At the HSE06 level, Cd on Al's site in alpha-Al2O3 (R-3c) (charge 0, spin 1/2, about C1 symmetry, nucleus: O with 3 Al at 1.82 to 1.95 Å and 1 Cd at 2.23 Å, 2.67 Å from the atom with the most spin) shows a ¹⁷O hyperfine coupling (A<sub>xx</sub> + A<sub>yy</sub> + A<sub>zz</sub>)/3 of -4.18 MHz, a ¹⁷O dipolar hyperfine coupling T (A∥ = a<sub>iso</sub> + 2T) of -9.55 MHz, a local spin population from Voronoi analysis of 0.053 electrons, a N<sub>s</sub>↑ − N<sub>s</sub>↓ in the atom's PAW sphere of 0.001 electrons and a net p-electron spin within the atom's projector augmented-wave sphere of 0.048 electrons.

According to DD-PBE0 on HSE06 geometries, a W-for-Ga substitution (W<sub>Ga</sub>) in wurtzite gallium(III) nitride (charge +2, spin 1/2, about Cs symmetry, nucleus: Ga with 4 N at 1.92 to 2.03 Å, 3.27 Å from the atom with the most spin, mean of 2 alike) has a ⁶⁹Ga nuclear quadrupole coupling eQV_zz/h of 28.8 MHz and a local spin population from Voronoi analysis of 0.007 electrons.

According to optB88-vdW//rev-vdW-DF2, (CH3)2NNH2* → N(CH3)2* + NH2* on Mo(110) precovered with 5.3 Br atoms/nm² (simulation cell of 1.12 nm² in the surface plane) (remark: the same calculation in rev-vdW-DF2 missed its lab check on clean surfaces' barriers; the layer rearranges into a higher form than its reference, and a lower one may exist; any barrier to entering the layer is left out) has a TS energy vs. gas-phase reactant of -0.77 eV.

At the r²SCAN+rVV10 level, the reaction Ga(CH3)3(g) → Ga(CH3)2* + CH3* (dissociative adsorption; Ga(CH3)2 goes to the N atom and CH3 to the B atom) at two bonded surface atoms (bare B and bare N) on clean GaN (10-10) (1.32 nm² surface cell) shows a transition-state Bader charge of the reacting B atom of 2.13 e, a transition-state Bader charge of the reacting N atom of -1.90 e, a transition-state Bader charge of the reacting Ga atom of 1.41 e and a transition-state Bader charge of the reacting C atom of -0.54 e.

According to r²SCAN+rVV10, the reaction H(g) + H* → H2(g) (abstraction by a radical) at a surface N atom on InN (000-1) face covered with adsorbed hydrogen (θ(H) = 3/4, in-plane cell area 1.30 nm²) (remark: not checked against measurements) has an adsorption energy before reaction (negative if bound) of -0.18 eV, a reaction energy from separated reactants to separated products of 0.03 eV, a product-complex energy relative to the separated reactants (products adsorbed, not yet desorbed) of -0.04 eV and an E<sub>des</sub> (product) of 0.07 eV.

At the transition-state theory on HSE06-D3(BJ)//r²SCAN+rVV10 level, the reaction InMe2* → InMe* + Me* (further dissociation; following InMe3 → InMe2* + Me*; the grafted In is bonded to two Ge of the surface) on Ge(100)-p(2×2) with tilted dimers and no adsorbates (1.28 nm² surface cell) (remark: not checked against measurements) shows a log10[k(100 °C)/s⁻¹] of 8.2, a log10[k(200 °C)/s⁻¹] of 9.1, a log10[k(300 °C)/s⁻¹] of 9.8 and a log10[k(400 °C)/s⁻¹] of 10.2.

According to HSE06, a Be-for-In substitution (Be<sub>In</sub>) in bixbyite indium sesquioxide (charge 0, spin 1/2, on the In site with 6 O at a mean 2.19 Å, about C1 symmetry, nucleus: In with 6 O at 2.13 to 2.28 Å, 4.75 Å from the atom with the most spin) (remark: a lower, rearranged state exists) has a ¹¹⁵In nuclear quadrupole coupling constant of -87.8 MHz, a quadrupole asymmetry parameter of 0.83, a local spin population from Voronoi analysis of 0.000 electrons, a N<sub>s</sub>↑ − N<sub>s</sub>↓ in the atom's PAW sphere of -0.001 electrons and a d contribution to the site's PAW-sphere spin magnetisation of 0.002 electrons.

At the rev-vdW-DF2 level, Ni(dmap)2 adsorbed on Ni/Si-terminated NiSi(111) precovered with 2.6 N(CH3)2 per nm² (1.54 nm² cell, dmap: 1-dimethylamino-2-propoxide) (remark: the layer rearranges into a higher form than its reference, and a lower one may exist) shows a maximum C–N bond distance in the adsorbate of 1.50 angstrom and a d_Ni–N of the adsorbed species of 2.12 angstrom.

At the r²SCAN+rVV10 level, 3-atom In cluster on clean Si(100), p(2×2) asymmetric-dimer reconstruction (no reaction with the surface) (remark: this method missed its lab check) shows a heaped or upright minus flat-lying energy difference of 1.62 eV.

According to DD-RSH-CAM, a Nb-for-Sb substitution (Nb<sub>Sb</sub>) in tellurantimony (antimony tritelluride) has a d<sub>NN</sub>(Nb–Te) at q = +1 of 2.82 angstrom, a Δr(Nb) from the lattice site, q = +1 of 0.20 angstrom, a d<sub>NN</sub>(Nb–Te) at q = 0 of 2.84 angstrom and a Δr(Nb) from the lattice site, q = 0 of 0.18 angstrom.

According to HSE06, a W interstitial defect (W<sub>i</sub>) in ordered Mg<sub>0.5</sub>Zn<sub>0.5</sub>O (#26) (ordered phase of the alloy) (remark: this charge state isn't settled) has a d<sub>NN</sub>(W–O) at q = +6 of 1.88 angstrom, a d<sub>NN</sub>(W–O) at q = +5 of 1.88 angstrom, a d<sub>NN</sub>(W–O) at q = +4 of 1.84 angstrom, a d<sub>NN</sub>(W–O) at q = +3 of 1.85 angstrom, a d<sub>NN</sub>(W–O) at q = +2 of 2.08 angstrom and a d<sub>NN</sub>(W–O) at q = +1 of 1.77 angstrom.

At the r²SCAN+rVV10 level, a surface Ga atom (bonded to H and 3 O; level with the adsorbate-free surface's top heavy atom) beside reacted SiH(NMe2)3 (split into C4H12N2Si (on Ga and O), H (on Ga) and C2H6N (on Ga)) on β-Ga<sub>2</sub>O<sub>3</sub> (010) surface without adsorbates (adsorbed at a surface density of 0.73 × 10¹⁴ per cm²) (remark: the surface is metastable, as it has a lower form; other products may be lower) shows a d_Ga-H of 1.54 angstrom, a shortest Ga–O bond length of 1.78 angstrom and a longest Ga–O bond length of 1.94 angstrom.

At the harmonic transition-state theory on r²SCAN+rVV10//rev-vdW-DF2 level, the reaction Mo((CH3)3CN)2(N(CH3)2)2* → Mo((CH3)3CN)2(CH3NCH2)(N(CH3)2)* + H* on Si-terminated tetragonal MoSi2(112) precovered with 3.6 I per nm² (surface cell area 1.65 nm²) (remark: the same calculation in rev-vdW-DF2 missed its lab check on clean surfaces' barriers; may be too fast, as any rise to the separated fragments isn't counted) shows a log10 k<sub>fwd</sub> (s⁻¹) at 200 °C of -3.2, a log10 k<sub>fwd</sub> (s⁻¹) at 300 °C of -0.3 and a log10 k<sub>fwd</sub> (s⁻¹) at 400 °C of 1.7.

According to HSE06, a Te-for-As substitution paired with a Ga vacancy defect (Te<sub>As</sub>–Vac<sub>Ga</sub>) in zinc-blende gallium(III) arsenide (#216) (overall spin moment 1 μB when the defect charge is -1, 0 μB when it is -2) has a mass-weighted displacement ΔQ between charge states -1 and -2 of 3.31 amu^½ Å and a largest shift in atomic position between the relaxed -1 and -2 charge states of 0.23 angstrom.

According to r²SCAN with a full core hole, an O atom (neighbours Ga at 1.85 Å (which has 5 O), Zn at 1.88 Å (4 O), Zn at 1.95 Å (4 O)) in amorphous Ga-Zn oxide (Ga:Zn = 2:1) (defect-free, quenched sample 7, 1 eV broadening, energy scale calibrated to ZnO's measured peak) (remark: such values missed their lab check; a learned potential made the glass) has an O K-edge XANES onset energy at σ = 0.25 Mb of 532.25 eV, a centroid energy of the O K-edge absorption spectrum between 528 and 548 eV of 538.64 eV, a location of the 1st of 4 maxima in the O K-edge absorption cross-section of 534.7 eV, an O K-edge XAS peak position (peak 2 of 4) of 537.2 eV, an O K-edge absorption peak energy (3rd of 4 peaks) of 541.2 eV and an E<sub>peak</sub> (O K-edge XAS, peak 4 of 4) of 545.3 eV.

According to r²SCAN + Landauer transport, F at the Σ3(111)[1-10] coherent twin boundary in fcc Ir (sitting substitutionally on Ir positions, solute excess counted as 1.3 solute atoms per nm²) (remark: this method missed its lab check on pure metals' clean boundaries; may not be converged) has a ΔRA relative to the clean boundary of 0.134 fΩ m², an ASR (area-specific resistance) of 0.232 fΩ m², an average electron reflection coefficient of 30.5 % and a Landauer conductance divided by cross-sectional area of 1.316 ×10¹⁵ S/m².

At the r²SCAN level, a freestanding (101) thin film (t = 0.44 nm) of zirconium trialuminide (Al<sub>3</sub>Zr) (#139) (D023, 9 atomic planes, Al on top and bottom, termination cut 0.49 Å over the next Al layer) (remark: not checked against measurements; the relaxation wasn't fully converged; magnetic here, unlike the bulk, perhaps spuriously) shows an energy ΔE above the bulk crystal at T = 0 K with Al metal as the reservoir for atoms in excess of stoichiometry of 0.880 eV/atom and an E<sub>excess</sub>/A<sub>nominal</sub> at 0 K (surplus atoms vs. metallic Al) of 1.80 J/m².

According to RPBE//rev-vdW-DF2, CH<sub>3</sub> adsorbed on a (10-15) ruthenium surface already carrying 1.8 acetylacetonate groups per square nanometer (1.69 nm² cell, acac: acetylacetonate) (remark: the same calculation in rev-vdW-DF2 missed its lab check on clean surfaces; the clean surface's cell may differ in width) has a ΔE<sub>ads</sub> relative to the clean surface (positive = weaker adsorption) of 0.31 eV.

According to harmonic transition-state theory on RPBE//rev-vdW-DF2, RhCl(CO)<sub>2</sub>* → RhCl(CO)* + CO* on CH<sub>3</sub>-precovered Rh(211) (7.5 CH<sub>3</sub>/nm²) (surface cell area 1.07 nm²) (remark: the layer rearranges into a higher form than its reference, and a lower one may exist; may be too fast, as any rise to the separated fragments isn't counted) has a decadic logarithm of the reactive sticking coefficient at 300 °C in the absence of blocking by the layer of -19.8.

At the RPBE//rev-vdW-DF2 level, CH<sub>2</sub>CCH<sub>2</sub>O on the (0001) surface of cobalt (remark: the same calculation in rev-vdW-DF2 missed its lab check) shows an energy of formation from CH<sub>4</sub>(g), H<sub>2</sub>O(g) and H<sub>2</sub>(g) of 4.86 eV.

According to RPBE//rev-vdW-DF2, the reaction Al(C2H5)Cl2* → Al(C2H5)Cl* + Cl* on Al-terminated Ni2Al3(10-11) (remark: this method puts whole depositions too far uphill) has a ΔE<sub>rxn</sub> (species adsorbed separately) of 0.10 eV.

At the r²SCAN+rVV10 level, the etch step (*N)2(*NH)SiF + HCl(g) → (*N)2SiClF···*NH2 (HCl adding across the Si-N back bond (to *NH)) on amorphous Si3N4 with 4.3 NH2 and 4.3 NH per nm² (at the Si that starts bonded to F at 1.61, N at 1.70, N at 1.78 and N at 1.82 Å, 1.16 nm² cell) (remark: its edge-sharing tetrahedra may be unusually reactive; one patch of a glass that a learned potential made; one site of one small amorphous model; other bonds change too; the surface is metastable, as it has a lower form) shows a ZPE(product) − ZPE(separated reactants) of 0.18 eV.

According to HSE06, Si on C's site next to interstitial F in 4H-SiC (P63mc) (4H polytype, charge 0, spin 1/2, on the hexagonal site of C, about Cs symmetry, nucleus: Si with 3 C at 1.84 to 1.86 Å and 1 Si at 2.24 Å, 2.24 Å from the atom with the most spin) (remark: this charge is never the stable one; the isotropic part lacks core polarization) has a ²⁹Si Fermi contact term of -96.6 MHz and an anisotropic HF interaction constant b for ²⁹Si (defined by A∥ = a + 2b) of -37.7 MHz.

At the r²SCAN+rVV10 level, an N atom (bonded to H and 2 C, and to Hf of the surface; donating an H bond to O) of intact adsorbed HNEtMe on hydroxylated m-HfO<sub>2</sub>(-111) with terminal and bridging OH coverages of 2.3 and 2.3 nm⁻² (adsorbed at a surface density of 0.76 × 10¹⁴ per cm²) shows a d_N-H of 1.03 angstrom, a shortest N–C bond length of 1.47 angstrom, a longest N–C bond length of 1.48 angstrom, a d(N–Hf_surf) of 2.44 angstrom, a H···A contact length of the donated hydrogen bond (A = O) of 1.86 angstrom and a z − z(top heavy atom of the adsorbate-free surface) of 0.6 angstrom.

At the HSE06 (relaxed in HSE06) level, substitutional Cl at the O site in a-InGaZnO with In:Ga:Zn = 5:1:3 (mean of the values at the individual sites) (remark: a learned potential made the glass; not checked against measurements; the sites that gave a value needn't be typical) shows a ΔE<sub>rxn</sub> of O vacancy filling (½Cl<sub>2</sub> reference, charge +2 → +1, E<sub>F</sub> = E<sub>C</sub>, negative when favored) of -1.07 eV.

According to HSE06, Cr on Al's site in InAl3P4 (P-43m) (an ordered alloy) (remark: less sure for a partly filled d or f shell; the host's gap may be too narrow; this method missed its lab check) has a (+1/0) thermodynamic transition level above the valence band edge of 0.28 eV, a (+1/0) thermodynamic transition level below the conduction band edge of 2.12 eV, a (0/−1) thermodynamic transition level above the valence band edge of 1.27 eV and a (0/−1) thermodynamic transition level below the conduction band edge of 1.13 eV.

According to TASK, an Al vacancy in the interfacial region of pseudomorphic Al<sub>0.25</sub>Ga<sub>0.75</sub>N on GaN(0001) (GaN (000-1) N-face against Al<sub>0.25</sub>Ga<sub>0.75</sub>N, interface 2, 3.5 Å into Al<sub>0.25</sub>Ga<sub>0.75</sub>N, site bonded to 4 N) (remark: one site in one model; the same calculation in HSE06 missed its lab check) has an E(0/-1) − E<sub>V</sub>, with E<sub>V</sub> of GaN of 0.87 eV, an E(-1/-2) − E<sub>V</sub>, with E<sub>V</sub> of GaN of 1.28 eV and an E(-2/-3) − E<sub>V</sub>, with E<sub>V</sub> of GaN of 1.67 eV.

At the HSE06 level, an O vacancy near the SiO<sub>2</sub>/4H-SiC(1-100) interface (distance to interface 1 = 0.4 Å, in a-SiO<sub>2</sub>, Si coordination number 2) (remark: one site in one model) shows a total spin moment in charge state +2 of 0.00 μ_B and a nearest Si–Si spacing across the vacancy for q = +2 of 4.15 angstrom.

At the RPBE on rescaled rev-vdW-DF2 geometries level, Si-terminated RhSi(011) (MnP type) with subsurface interstitial N (b < a < c setting, least strongly bound N of an adlayer of 5.1 nm⁻² (4/cell), others kept on the surface, lowest-energy site at 2.15 to 4.3 Å depth) (remark: the same calculation in rev-vdW-DF2 missed its lab check on pure metals; reference state: metastable, as a structure with another adatom moved lies lower) shows an energy relative to the N adatom of 0.93 eV.

According to PBEsol ΔSCF on r²SCAN+rVV10 geometries, an Al atom (in C6H18AlN3; bonded to 3 N, and to Ge of the surface) of reacted Al(NMe2)3 (inserted into a surface Ge-Si bond) on Si<sub>0.5</sub>Ge<sub>0.5</sub>(100)-(2×1) with the dangling bond of every dimer atom saturated by one H (adsorbed at a surface density of 0.82 × 10¹⁴ per cm²) (remark: not checked against measurements; one random arrangement of the alloy; other products may be lower) has a core-level Al 2p3/2 binding-energy shift (relative to Al bonded to 3 N in gaseous Al(NMe2)3) of -1.01 eV.

According to PBEsol on r²SCAN geometries, the Se primary knock-on atom (PKA) in tungsten(IV) selenide (WSe<sub>2</sub>) (2H polytype, bonded to 3 W, 150-atom supercell at 0 K, r2SCAN+rVV10 lattice, recoil along [0.8 -1 0.2 -0.14], 60° off a bond direction, passing 1.5 Å from the Se atom 3.0 Å ahead, single trajectory at 15.7 eV recoil) (remark: not checked against measurements; may be off, as a trajectory didn't conserve energy well) has a max. PE over trajectory frames (perfect lattice taken as zero) of 11.22 eV.

At the PBE0-D3(BJ)//ωB97X-D3(BJ) level, the product-side complex of the vapor-phase ligand exchange InF<sub>3</sub> + Al(N(CH<sub>3</sub>)<sub>2</sub>)3 → In(N(CH<sub>3</sub>)<sub>2</sub>)F<sub>2</sub> + Al(N(CH<sub>3</sub>)<sub>2</sub>)2F (spin-zero state) (remark: not checked against measurements) shows a H<sub>rel</sub> (298 K, separated reactants as zero) of -323.3 kJ/mol.